First-principles data

4H-SiC (P63mc), P on Si's site next to Sc on Si's site, 4H polytype, charge +1, spin 1/2, on the quasi-cubic site of Si and the quasi-cubic site of Si, about C1 symmetry, nucleus: Si with 4 C at 1.86 to 1.90 Å, 1.88 Å from the atom with the most spin / HSE06 (remark: the isotropic part lacks core polarization) / smallest-magnitude principal value of the ²⁹Si hyperfine tensor 25.9 MHz / ²⁹Si A-tensor principal component of second-largest magnitude 26.9 MHz / largest-magnitude principal value of the ²⁹Si hyperfine tensor 27.8 MHz